Simulation summary

ZnB2GeO6 [R-3]; MACE-MPA-0 (machine-learned potential); incompressibility 161 GPa